Within r2SCAN, MgHgIn (P4mm) is found to have a density of 8.34 g/cm³, a cohesive energy of 1.66 eV/atom and a states at Fermi level of 0.33 per eV per atom. Within r2SCAN, ScAs2O4Cl (Amm2) is found to have a density of 4.30 g/cm³, an energy above competing phases of 93 meV/atom and a cohesive energy of 4.73 eV/atom. Within r2SCAN, lithium zinc silicide (Li$_2$ZnSi) (P6$_3$/mmc, no. 194) is found to have a density of 2.86 g/cm³, an energy above competing phases of -45 meV/atom, a cohesive energy of 2.64 eV/atom and a states at Fermi level of 0.08 per eV per atom. Within r2SCAN, NaAg (Pm-3m) is found to have a density of 4.95 g/cm³ and a states at Fermi level of 0.26 per eV per atom. Within r2SCAN+rVV10, Tc$_4$Ru intermetallic (P$\bar{3}$m1, no. 164) is found to have a density of 11.69 g/cm³, an energy above competing phases of 88 meV/atom, a cohesive energy of 6.59 eV/atom and a states at Fermi level of 1.05 per eV per atom. AuGaP4 (C2221) was studied in r2SCAN, where its density equals 5.31 g/cm³ and its cohesive energy equals 3.47 eV/atom. Ga4SnTeSe3 (Pnma) was studied in r2SCAN+rVV10, where its density equals 5.33 g/cm³, its energy above competing phases equals 29 meV/atom and its cohesive energy equals 3.43 eV/atom. Within r2SCAN, lithium titanium niobium oxide (LiTi$_6$Nb$_3$O$_{20}$) (Cmm2, no. 35) is found to have a density of 4.57 g/cm³, an energy above competing phases of 29 meV/atom and a cohesive energy of 6.64 eV/atom.